Formula & Space group & Case & Method & Remark & Result & experiment \\
\hline
Hf2Ir3Ni4 & No. 12 & - & optPBE-vdW & doubtful: it includes the strain energy of another functional's geometry & E_f -0.37 eV/atom & - \\
IrCuZnGa & No. 119 & +1.2% (001) biaxial strain & TASK & - & average DOS within approximately ±0.2 eV of the Fermi level 0.294 states/eV per atom; ⟨vF⟩ 7.986 10⁵ m/s & - \\
ordered Ta0.5Nb0.5N & No. 7 & - & PET-MAD-S 1.6 (machine-learned potential) & - & K0 275 GPa & - \\
CrRh3 & Pm-3m & -1% biaxial strain in the (001) plane & r2SCAN meta-GGA & - & average DOS within approximately ±0.2 eV of the Fermi level 0.994 states/eV per atom; ⟨vF⟩ 5.067 10⁵ m/s; degree of spin polarisation around EF 22.91 %; highest spin moment of any atom 2.644 μB & - \\
V2Mo3 & R-3m & - & r2SCAN meta-GGA & - & volume 14.6 Å3/atom & - \\
ordered CuSn0.5Si0.5P2 & No. 40 & - & DFT-LDA & doubtful: it includes the strain energy of another functional's geometry & energy relative to the I-4 ordering 9.645 meV per atom & - \\
MgCdS2 & P4/mmm & on the lattice of MgCdSe2 & MACE-MPA-0 (machine-learned potential) & - & K0 36 GPa & - \\
Hf4Mo3 & No. 166 & constrained to the Nb4Mo3 lattice & r2SCAN meta-GGA & - & calculated band gap 0.00 eV & - \\
Ge2H12B2N2 & P21/c & - & rVV10 & - & conduction-band effective mass 0.81 m_0 & - \\
BaBiO3 & No. 225 & - & DFT (PBEsol) & - & theoretical density 7.919 g/cc; nearest-neighbor distance averaged over all atoms 2.350 Å; unit-cell parameter a 8.713 Å; d_min(Bi–any atom) 2.164 Å & BaBiO3 (orthorhombic): density 7.88 g/cm³ \\
ordered Ge0.6Sn0.4Se0.4Te0.6 & No. 12 & - & HISS & doubtful: the gap is so narrow that the bands may be inverted & orientationally averaged effective hole mass (harmonic average) 0.038 m_0 & - \\
Ti2N2S & No. 36 & -2% [001] uniaxial strain & HISS & - & calculated band gap 2.49 eV & - \\
Mn2Ir2Co2GaSi & P-4m2 & -0.75% biaxial strain in the (001) plane & DFT (PBEsol) & - & volume 12.3 Å3/atom & - \\
C16H10CdN4S4 & C2 & - & rVV10 & - & theoretical density 1.955 g/cc; nearest-neighbor distance averaged over all atoms 1.274 Å; unit-cell parameter a 23.54 Å; length of lattice vector b 4.624 Å; c 8.236 Å; conventional unit cell angle β 109.0 degrees & - \\
Hf2TiSiO8 & No. 35 & -3% (001) biaxial strain & HSE06 hybrid DFT & - & calculated band gap 3.90 eV & - \\
K2SI3Br3 & No. 42 & +2.4% biaxial strain in (001), no Poisson relaxation & HSE06 hybrid DFT & - & nearest-neighbor distance averaged over all atoms 2.864 Å; shortest I–X distance (X in the first shell) 2.657 Å; maximum first-shell I–neighbour separation r_max 2.707 Å & - \\